Calculated properties

r2SCANh run on tetragonal SrMg3SiN4 (P4_2/m) finished: calculated smallest direct band-gap energy E_g,dir = 3.94 eV, mass density = 3.65 g cm⁻³, E_compound − E_competing phases = 14 meV per atom
r2SCAN run on Ag3In8Ga (I4/mmm), (001) surface finished: surface energy γ = 0.63 J/m²
r2SCAN run on monoclinic Ge3SiO8 (P2_1/c), (111) slab finished: IP = 8.26 eV
r2SCAN run on MnAlSi (P4/nmm), (001) surface, no spin finished: surface energy γ = 1.78 J/m²
r2SCAN run on cubic CsGaGe28P4 (F-43m), temperature: 300 finished: κ_L along the highest-κ direction at 300 K (r2SCAN, BTE) = 6.11 W/(m K), isotopically pure average lattice thermal conductivity at 300 K (r2SCAN, BTE) = 6.43 W/(m K), 4ph scattering rate Γ_4ph normalised by the total rate for heat-carrying modes at 300 K (BTE with r2SCAN force constants) = 11.4 %, Λ_50 at 300 K (phonon BTE, r2SCAN) = 106.4 nm, r2SCAN-BTE κ_l ∥ a at 300 K = 6.11 W/(m K), lattice thermal cond. κ_latt ∥ b (T = 300 K, r2SCAN, Boltzmann eq.) = 6.11 W/(m K)
r2SCAN run on rhombohedral MoCu3Ga3 (R-3m) finished: atomic volume = 15.2 Å³ per atom
DD-r2SCANH with spin-orbit coupling run on monoclinic CsTlSn2S3 (C2) finished: calculated band-gap energy = 2.22 eV
r2SCAN run on YScSi2O4N2 (C2/c), temperature: 300 finished: κ_L along the highest-κ direction at 300 K (r2SCAN, BTE) = 13.35 W/(m K), isotopically pure average lattice thermal conductivity at 300 K (r2SCAN, BTE) = 10.41 W/(m K), 4ph scattering rate Γ_4ph normalised by the total rate for heat-carrying modes at 300 K (BTE with r2SCAN force constants) = 2.7 %, Λ_50 at 300 K (phonon BTE, r2SCAN) = 56.7 nm, r2SCAN-BTE κ_l ∥ a at 300 K = 9.89 W/(m K), lattice thermal cond. κ_latt ∥ b (T = 300 K, r2SCAN, Boltzmann eq.) = 8.10 W/(m K)
r2SCAN run on tetragonal FeCo3Ni4 (I4/mmm) finished: maximum local magnetic moment = 3.06 μB, J_s = 1.54 T, absolute DOS spin polarization at E_F = 42 %, energy change from FM to the most stable non-FM ordering = 126 meV per magnetic atom
r2SCAN run on orthorhombic Zr5AlGe2N (Cmcm) finished: G = 87 GPa, modulus of elasticity in tension = 216 GPa
r2SCAN with spin-orbit coupling run on tetragonal Fe3Al4Si (P4/mmm) finished: signed inversion gap at the r2SCAN level (positive if normal, negative if inverted) = 0.20 eV
r2SCAN+U run on rhombohedral NiTcO3 (R-3) finished: mass density = 6.51 g cm⁻³, E_compound − E_competing phases = 28 meV per atom
r2SCAN run on orthorhombic AgCoPtO4 (Imma), (110) slab, ISPIN = 1 finished: surface energy γ = 1.42 J/m²
Boltzmann equation in r2SCAN+rVV10, with Sc's mass set to 175 run on ScSiTe3 (R-3), temperature: 300, mass of: Sc, mass: 175.0 (remark: relaxed again to a c axis 8% shorter than its try's) finished: coherence fraction κ_C/(κ_P + κ_C) at 300 K from r2SCAN BTE calculations with one element's mass modified = 1.91 %, relative weight of four-phonon processes in the scattering of heat-conducting phonons at 300 K after changing the mass of one atomic species (r2SCAN Boltzmann transport) = 6.9 %, phonon MFP at 50% κ_L accumulation at 300 K from the r2SCAN BTE with the atomic mass of one element modified = 54.9 nm, κ_L along a at 300 K (BTE, r2SCAN, one element's mass modified) = 5.44 W/(m K), b-axis lattice thermal conductivity at 300 K (BTE, r2SCAN) with the atomic mass of one element changed = 5.44 W/(m K), lattice thermal conductivity along the c axis at 300 K (BTE, r2SCAN, one element's mass modified) = 0.98 W/(m K)
Ziman's formula (on r2SCAN's electron-phonon coupling, with PBEsol's spin-orbit correction) run on Na4AgAu (I422), spin-orbit: if heavy finished: r2SCAN phonon-limited temperature coefficient of resistivity α at 300 K with any correction for spin-orbit coupling = 0.345 % per K
ensemble Monte Carlo (on r2SCAN's valleys corrected by HSE06) run on orthorhombic K2BeSe2 (Ibam), bands: hse06, direction: fastest, kelvin: 300, field: 100, length: 50 finished: peak electron drift velocity = 1.20 10⁷ cm/s, E-field to attain 90% of max. electron velocity = 110 kV/cm, electron peak-velocity field = 140 kV/cm, electron drift velocity reduction from E_peak to 2E_peak = 35 %, electron drift velocity v_d at E = 100 kV/cm = 0.99 10⁷ cm/s, electron ⟨E⟩ at 100 kV/cm = 0.089 eV